Calculated properties

compound; system; functional; remark; result
interstitial O near the interface of amorphous HfO2 on amorphous InGa3Zn2O8; 2.5 Å into the amorphous HfO2 from interface 1, bonded to 2 Hf + 1 O at charge +2, bonded to 3 Hf + 1 Zn at charge -2; HSE06 hybrid DFT; "one site in one model; includes a wider rearrangement of the stack; the defect moves or rebonds away from this site; this method missed its lab check"; disproportionation energy U_eff for 2 D^q → D^(q+1) + D^(q−1), q = -1 -0.80 eV
F⁻/NH4⁺-driven aqueous cleavage of the Si-N bond in the SiO_xN_y model cluster Si(OSiH3)3-NHSiH3; reactants plus 3 explicit H2O, preformed etchant complex conc. 1 M, associative mechanism; LC-ωPBE-D3(BJ)/SMD//B3LYP-D4; this method missed its lab check; "ΔG(separated reactants → reactant complex) at 25 °C 33.1 kJ/mol; relative Gibbs energy of TS1 (Si-F formation, 25 °C, separated reactants taken as zero) 45.9 kJ/mol; free energy of intermediate 1 (adduct) at 25 °C with respect to the separated reactants 24.7 kJ/mol; Gibbs free energy of the second transition state (H transfer) relative to the separated reactants at 25 °C 53.1 kJ/mol; relative free energy at 25 °C of the adduct formed as the second intermediate, with the sum of the isolated reactants set to zero 28.3 kJ/mol; TS3 free energy vs. free reactants (Si-N bond rupture, 25 °C) 53.0 kJ/mol"